Calculated properties

- KMg2Cd2As3 (R-3m): DFT (PBEsol) cell volume per atom 25 Å^3/atom
- beta-HfMo2O8 (C2/c): HSE06 hybrid DFT cell volume per atom 13 Å^3/atom